DFT results

| formula | space group | method | incompressibility [GPa] |
|---|---|---|---|
| Zn₄S₃Te | P3m1 | PET-MAD-S 1.6 (machine-learned potential) | 66 |